Ir10NiAg (#139) by r2SCAN => ρ 20.41 g cm⁻³, nearest-neighbor distance averaged over all atoms 2.686 angstrom, a 3.845 angstrom, c lattice constant 22.99 angstrom, average bond length from Ni to its 12 closest atoms 2.733 angstrom, average bond length from Ag to its 12 closest atoms 2.733 angstrom